{"compound": "bare α-Al2O3 (0001) substrate", "system": "surface Al atom (bonded to 3 O, and to N of the adsorbate; 0.3 Å above the adsorbate-free surface's top heavy atom; one of 2 alike) beside reacted Ta(NMe2)5 (split into C8H24N4Ta (on Al and O) and C2H6N (on Al)), coverage 0.73 per nm²", "method": "r2SCAN ΔSCF on r2SCAN+rVV10 geometries", "remark": "its lab check passed, but had no case like this; its calibration, in a metal, may not carry over; other products may be lower", "binding energy Eb of the aluminum 2p3/2 level with respect to the vacuum level of the surface without adsorbates (calibrated to one measured line) [eV]": 77.97}
{"compound": "bare RuAl (110) substrate", "system": "surface Al atom (bonded to 6 Ru and 3 Al, and to 2 C and Co of the adsorbate; 0.2 Å below the adsorbate-free surface's top heavy atom) beside intact adsorbed dicobalt hexacarbonyl tert-butylacetylene, coverage 1.00 per nm²", "method": "PBEsol ΔSCF on r2SCAN+rVV10 geometries", "remark": "its lab check passed, but had no case like this; its calibration, in a metal, may not carry over; at best metastable, as a reacted form is lower", "Al 2p3/2 binding energy (referenced to the Fermi level, calibrated to one measured line) [eV]": 72.33}
{"compound": "amorphous SiO2 with 4.1 OH per nm²", "system": "Al atom (bonded to H and 2 C, and to O of the surface) of intact adsorbed AlHMe2, coverage 0.69 per nm²", "method": "PBEsol ΔSCF on r2SCAN+rVV10 geometries", "remark": "its lab check passed, but had no case like this; one small patch, and a learned potential made the glass; the surface is metastable, as it has a lower form; its calibration, in a metal, may not carry over; at best metastable, as a reacted form is lower", "binding energy Eb of the aluminum 2p3/2 level with respect to the vacuum level of the surface without adsorbates (calibrated to one measured line) [eV]": 78.09}
{"compound": "bare AlN (10-10) substrate", "system": "surface Al atom (bonded to 4 N, and to In of the adsorbate; 1.0 Å below the adsorbate-free surface's top heavy atom) beside intact adsorbed InMe3, coverage 1.08 per nm²", "method": "HSE06 ΔSCF on r2SCAN+rVV10 geometries", "remark": "its lab check passed, but had no case like this; partly dissociated, with a bond stretched by over 18%; its calibration, in a metal, may not carry over; at best metastable, as a reacted form is lower", "binding energy Eb of the aluminum 2p3/2 level with respect to the vacuum level of the surface without adsorbates (calibrated to one measured line) [eV]": 77.49}